First-principles data

## Sn3AsSe2 (C2/c, #15)
r²SCAN+rVV10 results
electron occupation of the 5s subshell per tin atom: 1.8
occupied Sn 5s band centre relative to EF: -6.21 eV
electron occupation of the 5p subshell per tin atom: 1.9
electron occupation of the 4s subshell per arsenic atom: 1.6
occupied As 4s band centre relative to EF: -10.83 eV
electron occupation of the 4p subshell per arsenic atom: 3.6

## Al2ZrSc2 (Cmcm, #63)
r2SCAN results
electron occupation of the 3d subshell per scandium atom: 1.9
occupied Sc 3d band centre relative to EF: -1.33 eV
electron occupation of the 4d subshell per zirconium atom: 3.2
occupied Zr 4d band centre relative to EF: -1.40 eV
electron occupation of the 3p subshell per aluminum atom: 2.4
occupied Al 3p band centre relative to EF: -2.26 eV

## ScPTe (Pmmn)
r²SCAN+rVV10 results
electron occupation of the 3d subshell per scandium atom: 1.9
occupied Sc 3d band centre relative to EF: -2.36 eV
electron occupation of the 3p subshell per phosphorus atom: 3.5
occupied P 3p band centre relative to EF: -3.78 eV
electron occupation of the 5s subshell per tellurium atom: 1.8
occupied Te 5s band centre relative to EF: -10.74 eV

## BaPbF4 (P4/mmm)
r2SCAN results
electron occupation of the 5p subshell per barium atom: 5.9
normalized first moment of the occupied Ba 5p projected density of states about the VBM: -9.48 eV
electron occupation of the 6s subshell per lead atom: 1.9
normalized first moment of the occupied Pb 6s projected density of states about the VBM: -4.40 eV
electron occupation of the 6p subshell per lead atom: 0.7
normalized first moment of the occupied Pb 6p projected density of states about the VBM: -3.03 eV

## Fr2RbPbF6 (Fm-3m)
r2SCAN results
electron occupation of the 2p subshell per fluorine atom: 5.7
normalized first moment of the occupied F 2p projected density of states about the VBM: -3.60 eV

## Al22Y3La3 (Cm, #8)
r2SCAN results
electron occupation of the 5d subshell per lanthanum atom: 2.6
occupied La 5d band centre relative to EF: -2.61 eV
electron occupation of the 4f subshell per lanthanum atom: 0.2
occupied La 4f band centre relative to EF: -1.50 eV
electron occupation of the 4d subshell per yttrium atom: 2.2
occupied Y 4d band centre relative to EF: -2.23 eV

## GaIn2Y2 (C2/m, #12)
r2SCAN results
electron occupation of the 4s subshell per gallium atom: 1.1
occupied Ga 4s band centre relative to EF: -6.66 eV
electron occupation of the 4p subshell per gallium atom: 2.3
occupied Ga 4p band centre relative to EF: -2.82 eV

## Cu2SiTe4 (P-42m, #111)
r²SCAN+rVV10 results
electron occupation of the 3d subshell per copper atom: 9.7
occupied Cu 3d band centre relative to EF: -2.69 eV
electron occupation of the 3p subshell per silicon atom: 2.5
electron occupation of the 5s subshell per tellurium atom: 1.8
occupied Te 5s band centre relative to EF: -11.26 eV
electron occupation of the 5p subshell per tellurium atom: 4.4

## ZnAg2I3Br (Pmn2_1, #31)
r²SCAN+rVV10 results
electron occupation of the 4d subshell per silver atom: 9.9
normalized first moment of the occupied Ag 4d projected density of states about the VBM: -2.66 eV
electron occupation of the 3d subshell per zinc atom: 10
normalized first moment of the occupied Zn 3d projected density of states about the VBM: -6.54 eV
electron occupation of the 5p subshell per iodine atom: 5.5
normalized first moment of the occupied I 5p projected density of states about the VBM: -2.13 eV

## PuNiMgO6 (C2/c, #15)
r²SCAN+U results
electron occupation of the 2p subshell per oxygen atom: 4.7
normalized first moment of the occupied O 2p projected density of states about the VBM: -2.72 eV

## Ag4NaF7 (P1, #1)
r2SCAN results
electron occupation of the 4d subshell per silver atom: 9.6
normalized first moment of the occupied Ag 4d projected density of states about the VBM: -1.81 eV
electron occupation of the 2p subshell per fluorine atom: 5.7
normalized first moment of the occupied F 2p projected density of states about the VBM: -3.68 eV

## Li2PbCeBr8 (P-1)
r²SCAN+rVV10 results
electron occupation of the 6s subshell per lead atom: 2.0
normalized first moment of the occupied Pb 6s projected density of states about the VBM: -6.35 eV
electron occupation of the 6p subshell per lead atom: 1.3
electron occupation of the 5d subshell per cerium atom: 2.0
electron occupation of the 4f subshell per cerium atom: 1.0
normalized first moment of the occupied Ce 4f projected density of states about the VBM: -1.18 eV

## ZrScSb2 (I4_1/amd, #141)
r²SCAN+rVV10 results
electron occupation of the 5p subshell per antimony atom: 3.9
occupied Sb 5p band centre relative to EF: -3.26 eV

## Ti4Fe6O15 (P-1, #2)
r²SCAN+U results
electron occupation of the 3d subshell per iron atom: 6.0
normalized first moment of the occupied Fe 3d projected density of states about the VBM: -4.66 eV
electron occupation of the 3d subshell per titanium atom: 1.9
normalized first moment of the occupied Ti 3d projected density of states about the VBM: -4.86 eV
electron occupation of the 2p subshell per oxygen atom: 5.1
normalized first moment of the occupied O 2p projected density of states about the VBM: -4.31 eV

## C8H16Br4S2Te (P2_1/c, #14)
r²SCAN+rVV10 results
electron occupation of the 2p subshell per carbon atom: 3.2
electron occupation of the 1s subshell per hydrogen atom: 0.7
normalized first moment of the occupied H 1s projected density of states about the VBM: -5.30 eV
electron occupation of the 5s subshell per tellurium atom: 2.0
normalized first moment of the occupied Te 5s projected density of states about the VBM: -10.94 eV
electron occupation of the 5p subshell per tellurium atom: 2.9

## AuLu2 (Pnma, #62)
r2SCAN results
electron occupation of the 5d subshell per lutetium atom: 2.2
occupied Lu 5d band centre relative to EF: -2.03 eV
electron occupation of the 4f subshell per lutetium atom: 14
occupied Lu 4f band centre relative to EF: -5.18 eV
electron occupation of the 5d subshell per gold atom: 9.4
occupied Au 5d band centre relative to EF: -5.33 eV

## Nb5Ge2Sb (I4/mcm, #140)
r2SCAN results
electron occupation of the 5s subshell per antimony atom: 1.3
occupied Sb 5s band centre relative to EF: -11.10 eV
electron occupation of the 5p subshell per antimony atom: 3.3
occupied Sb 5p band centre relative to EF: -4.62 eV

## Ag4PbP10 (R3m)
r2SCAN results
electron occupation of the 4d subshell per silver atom: 9.8
normalized first moment of the occupied Ag 4d projected density of states about the VBM: -4.53 eV
electron occupation of the 6s subshell per lead atom: 1.9
normalized first moment of the occupied Pb 6s projected density of states about the VBM: -8.14 eV
electron occupation of the 6p subshell per lead atom: 2.0
normalized first moment of the occupied Pb 6p projected density of states about the VBM: -3.10 eV

## CrV2Se4S2 (P3m1)
r²SCAN+rVV10 results
electron occupation of the 3p subshell per sulfur atom: 4.4
occupied S 3p band centre relative to EF: -3.26 eV

## Mo2LaCsO8 (P-3m1, #164)
r2SCAN results
electron occupation of the 4d subshell per molybdenum atom: 3.4
normalized first moment of the occupied Mo 4d projected density of states about the VBM: -3.02 eV
electron occupation of the 2p subshell per oxygen atom: 4.7
normalized first moment of the occupied O 2p projected density of states about the VBM: -1.35 eV

## URb5F9 (Cmc2_1, #36)
r²SCAN+U results
electron occupation of the 2p subshell per fluorine atom: 5.7
normalized first moment of the occupied F 2p projected density of states about the VBM: -4.13 eV

## Mg31NiO32 (Pm-3m)
r²SCAN+U results
electron occupation of the 3d subshell per nickel atom: 8.2
normalized first moment of the occupied Ni 3d projected density of states about the VBM: -2.42 eV
electron occupation of the 2p subshell per oxygen atom: 5.5
normalized first moment of the occupied O 2p projected density of states about the VBM: -2.20 eV

## PdNiTe3 (Cmc2_1, #36)
r2SCAN results
electron occupation of the 3d subshell per nickel atom: 8.8
occupied Ni 3d band centre relative to EF: -2.31 eV
electron occupation of the 4d subshell per palladium atom: 9.2
occupied Pd 4d band centre relative to EF: -3.39 eV
electron occupation of the 5s subshell per tellurium atom: 1.9
occupied Te 5s band centre relative to EF: -12.00 eV

## PdCoCa2O5 (Cmc2_1, #36)
r²SCAN+U results
electron occupation of the 3d subshell per cobalt atom: 7.2
normalized first moment of the occupied Co 3d projected density of states about the VBM: -2.84 eV
electron occupation of the 4d subshell per palladium atom: 8.0
normalized first moment of the occupied Pd 4d projected density of states about the VBM: -4.27 eV
electron occupation of the 2p subshell per oxygen atom: 5.1
normalized first moment of the occupied O 2p projected density of states about the VBM: -3.08 eV